DFT results

Calculations on rhombohedral Tl2Ti(IO3)6 (R-3) with r2SCAN meta-GGA yield an energy separation between the two highest valence bands of 0.08 eV. With r2SCAN meta-GGA, we obtain for monoclinic Ba2LaAg5O6 (C2/m) an energy separation between the two highest valence bands of 0.13 eV. Calculations on orthorhombic RbBa2SbO5 (Immm) with r2SCAN meta-GGA yield an energy separation between the two highest valence bands of 0.09 eV. With r2SCAN meta-GGA, we obtain for BeCdSi2P4 (I-4) an energy separation between the two highest valence bands of 0.00 eV. Calculations on trigonal LiSnAsF6 (P3) with r2SCAN+rVV10 yield an energy separation between the two highest valence bands of 1.62 eV. Calculations on rhombohedral Bi2Se3 (R-3m) with r2SCAN+rVV10 yield an energy separation between the two highest valence bands of 1.09 eV. With r2SCAN+rVV10, we obtain for triclinic C8H9N3O2S2 (P-1) an energy separation between the two highest valence bands of 0.15 eV. With r2SCAN meta-GGA, we obtain for trigonal Mg2ZnO3 (P-3m1) an energy separation between the two highest valence bands of 0.00 eV. Calculations on tetragonal RbNaTl2Cl8 (I-4) with r2SCAN+rVV10 yield an energy separation between the two highest valence bands of 0.00 eV. Calculations on hexagonal LaNdH2I4 (P-6m2) with r2SCAN+rVV10 yield an energy separation between the two highest valence bands of 0.24 eV. With r2SCAN+rVV10, we obtain for tetragonal Pb2IBrF2 (P4mm) an energy separation between the two highest valence bands of 0.39 eV. With r2SCAN meta-GGA, we obtain for orthorhombic K2Pt(CN)4 (Pccn) an energy separation between the two highest valence bands of 0.00 eV.